Formula	System	Functional	Remark	Core-level shift (CLS) of O 1s from its mean binding energy inside the pristine (defect-free) amorphous HfO2 [eV]
amorphous HfO2/monolayer WS2 stack	O atom (bonded to 3 Hf at 1.98 to 2.20 Å; 2.4 Å from the defect's centre; 2.6 Å into the amorphous HfO2 from the interface) at an O dangling bond (backed by three Hf) (charge -1; 1.6 Å into the amorphous HfO2 from the interface) in a stack	HSE06 ΔSCF on HSE06+D3(BJ) geometries	atoms' shifts narrowly missed their lab check; one small model of the interface	-0.66